With DFT (r2SCAN), we obtain for a trigonal In3Rh2(0001) slab [P-3m1] (slab: large) an energy of hydrogen adsorption with the regularized-restored SCAN (r²SCAN) functional of -0.51 eV, an energy of sulfur adsorption with the regularized-restored SCAN (r²SCAN) functional of -0.92 eV and a r2SCAN-calculated ΔΔE_ads(H − S) of 0.41 eV. With DFT (r2SCAN), we obtain for a tetragonal MnLaSi(001) slab [P4/nmm] (slab: large) an energy of hydrogen adsorption with the regularized-restored SCAN (r²SCAN) functional of -0.48 eV, an energy of nitrogen adsorption with the regularized-restored SCAN (r²SCAN) functional of -1.62 eV and a r2SCAN-calculated ΔΔE_ads(H − N) of 1.14 eV. Calculations on a trigonal Cu2TlTe2(0001) slab [P-3m1] (slab: large) with DFT (r2SCAN) yield an energy of hydrogen adsorption with the regularized-restored SCAN (r²SCAN) functional of 0.34 eV. Calculations on the (10-14) surface of CuTiSe2 [R3m] (slab: large) with DFT (r2SCAN) yield an energy of hydrogen adsorption with the regularized-restored SCAN (r²SCAN) functional of 0.33 eV, a r2SCAN-calculated adsorption energy E_ads for CO of -0.95 eV and a ΔE(H*) − ΔE(CO*) computed with r2SCAN of 1.29 eV. With DFT (r2SCAN), we obtain for monoclinic Ti2MgN3 [C2/m] an energy of hydrogen adsorption with the regularized-restored SCAN (r²SCAN) functional of -0.17 eV. Calculations on a tetragonal Ag5Pd4(301) slab [I4/mmm] (slab: large) with DFT (r2SCAN) yield an energy of hydrogen adsorption with the regularized-restored SCAN (r²SCAN) functional of -0.49 eV, an energy of sulfur adsorption with the regularized-restored SCAN (r²SCAN) functional of -1.12 eV and a r2SCAN-calculated ΔΔE_ads(H − S) of 0.63 eV. With DFT (r2SCAN), we obtain for the (011) surface of CoAs [Pnma] (slab: large) an energy of hydrogen adsorption with the regularized-restored SCAN (r²SCAN) functional of -0.18 eV, a r2SCAN-calculated adsorption energy E_ads for CO of -1.32 eV and a ΔE(H*) − ΔE(CO*) computed with r2SCAN of 1.14 eV. Calculations on the (010) surface of LiMgRuIrSi2 [P2221] (slab: large) with DFT (r2SCAN) yield an energy of hydrogen adsorption with the regularized-restored SCAN (r²SCAN) functional of -0.48 eV, a r2SCAN-calculated adsorption energy E_ads for CO of -0.77 eV and a ΔE(H*) − ΔE(CO*) computed with r2SCAN of 0.29 eV. Calculations on a cubic TiCo2Ge(110) slab [Fm-3m] (slab: large) with DFT (r2SCAN) yield an energy of hydrogen adsorption with the regularized-restored SCAN (r²SCAN) functional of -0.97 eV, a r2SCAN-calculated adsorption energy E_ads for CH3 of -0.02 eV and a ΔE(H*) − ΔE(CH3*) computed with r2SCAN of -0.95 eV. With DFT (r2SCAN), we obtain for the (0001) surface of Ni3InSn4Sb [P-3m1] (slab: large) an energy of hydrogen adsorption with the regularized-restored SCAN (r²SCAN) functional of 0.21 eV, a r2SCAN-calculated adsorption energy E_ads for CO of -0.82 eV and a ΔE(H*) − ΔE(CO*) computed with r2SCAN of 1.03 eV. With DFT (r2SCAN), we obtain for a cubic VNb3O4(100) slab [Pm-3n] (slab: large) an energy of hydrogen adsorption with the regularized-restored SCAN (r²SCAN) functional of -0.54 eV. Calculations on an orthorhombic In10Nb3Ti(011) slab [Amm2] (slab: large) with DFT (r2SCAN) yield an energy of hydrogen adsorption with the regularized-restored SCAN (r²SCAN) functional of -1.14 eV, an energy of nitrogen adsorption with the regularized-restored SCAN (r²SCAN) functional of -2.37 eV and a r2SCAN-calculated ΔΔE_ads(H − N) of 1.22 eV. With DFT (r2SCAN), we obtain for orthorhombic InAg3K2 [Pmma] an energy of hydrogen adsorption with the regularized-restored SCAN (r²SCAN) functional of -0.26 eV, a r2SCAN-calculated adsorption energy E_ads for CO of -0.42 eV and a ΔE(H*) − ΔE(CO*) computed with r2SCAN of 0.15 eV. With DFT (r2SCAN), we obtain for tetragonal NbTi3C4 [I4/mmm] an energy of hydrogen adsorption with the regularized-restored SCAN (r²SCAN) functional of -0.42 eV. With DFT (r2SCAN), we obtain for a hexagonal Bi3Pd2(0001) slab [P63/mmc] (slab: large) an energy of hydrogen adsorption with the regularized-restored SCAN (r²SCAN) functional of 0.30 eV, a r2SCAN-calculated adsorption energy E_ads for CO of -0.43 eV and a ΔE(H*) − ΔE(CO*) computed with r2SCAN of 0.73 eV. Calculations on the (010) surface of MoAlB MAB phase [Cmcm] with DFT (r2SCAN) yield an energy of hydrogen adsorption with the regularized-restored SCAN (r²SCAN) functional of -0.73 eV.